DFT results

* HfN₄Ti₂V (space group No. 160), ε_biax = +3% in the (0001) plane, all other strains zero: mBEEF average DOS within approximately ±0.2 eV of the Fermi level 0.524 states/eV per atom, strain energy E_s 31.80 meV atom⁻¹, half-trace of the in-plane stress tensor (compression negative) 17.30 GPa
* Al₃Co₂ (space group No. 164): WC average DOS within approximately ±0.2 eV of the Fermi level 0.781 states/eV per atom